Formula	Symmetry	expt.	Theory	Energy of formation [eV per atom]
Co2BeB2	P4/mbm, tetragonal	-	DFT (r2SCAN)	-0.28
Mg3Fe2H14	Pm	-	DFT (r2SCAN)	-0.14
half-Heusler LiCdAs	-	-	r2SCANh	-0.61
CrAsO4	I41md	CrAsO4 (phase not stated): formation enthalpy = -1062.1 kJ/mol (298.15 K)	hybrid DFT (HSE06)	-1.68
Sr3LaP3	Pm-3m, cubic	-	DFT (r2SCAN)	-1.26
PdAuSb4	P21/c, monoclinic	-	DFT (r2SCAN)	-0.21
KTl2Bi	Fm-3m, cubic	-	DFT (PBE)	-0.21
NaCr2O4	Cmcm, orthorhombic	-	DFT (r2SCAN)	-2.20